DFT results

Compound  Space group  Case  Functional  Remark  Lattice thermal conductivity (κ_l) along [100] [W m-1 K-1]  Lattice thermal conductivity along the b axis [W m-1 K-1]  κ_lat (c axis) [W m-1 K-1]
Zr3Ge  No. 86  temperature: 600 K  r²SCAN  metallic, and in good metals electrons carry most of the heat; the lattice part leaves out scattering by electrons, so may be too high  2.2  2.2  2.5